Computed values

* BaCaBiPO6 (R3): r2SCAN ρ 6.569 g/cm^3, mean NN distance 1.956 Å, unit-cell edge length a 5.754 Å, c-axis lattice parameter 13.58 Å, mean distance d_avg of the 6 nearest atoms from the P site 1.747 Å